First-principles data

HSE06 (partly with r²SCAN force constants) + T-matrix and Boltzmann transport predicts that the S_O defect in β-Ga2O3 (threefold (two octahedral Ga neighbors) O site, neutral, 1e20 defects/cm³) (remark: the same calculation in r2SCAN missed its lab check; the longest shear waves are probably too slow) has an average defect scattering rate of 1 THz phonons from the force-constant difference alone of 0.076 ns⁻¹.

transition-state theory on rev-vdW-DF2//r²SCAN+rVV10 (no better than guessing on published processes) predicts that the initial uptake of bis(cyclopentadienyl)dimethylhafnium after the inhibitor acetic acid (100 Pa; a full layer wherever it stays) on bare W(110) versus amorphous Si3N4 with 4.3 NH2 and 4.3 NH per nm² (precursor at 10 Pa) (remark: this method missed its lab check on sticking probabilities; first steps on ideal surfaces, not a film's selectivity; one patch of a glass that a learned potential made; the slab has a lower form; this approach missed its lab check on selectivity; uptake on Si3N4 is rough; uptake on W(110) may be too low) has a log10 of the ratio of the uptake rate on W(110) to that on Si3N4 at 150 °C of -66.5, a log10 of the ratio of the uptake rate on W(110) to that on Si3N4 at 250 °C of -54.0 and a log10 of the ratio of the uptake rate on W(110) to that on Si3N4 at 350 °C of -45.5.

rev-vdW-DF2 gives zirconium atom replacing tungsten next to a missing selenium atom in a free-standing 2H-WSe2 monolayer (remark: such values missed their lab check) an ε(+/0) − E_v of -0.28 eV, an E_c − ε(+/0) of 1.88 eV, a (+1/0) charge transition level relative to the vacuum level of -5.59 eV, an ε(0/-) − E_v of 0.48 eV, an E_c − ε(0/-) of 1.12 eV and a (0/-1) charge transition level relative to the vacuum level of -4.84 eV.

HISS gives the Rh_i defect in α-Al2O3 (R-3c) (net spin 0 μB at charge +3 and 1 μB at charge +2, in a metastable form at charge +2) (remark: such values missed their lab check) a reorganization energy in charge state +3, from the optimized geometry of charge state +2 of 1.66 eV, a S_HR in charge state +3, from the geometry of charge state +2 of 21, an effective vibrational quantum ħΩ at charge +3 along the generalized coordinate Q between charge states +3 and +2 of 73 meV, a reorganization energy in charge state +2, from the optimized geometry of charge state +3 of 1.74 eV, a S_HR in charge state +2, from the geometry of charge state +3 of 23 and an effective vibrational quantum ħΩ at charge +2 along the generalized coordinate Q between charge states +3 and +2 of 69 meV.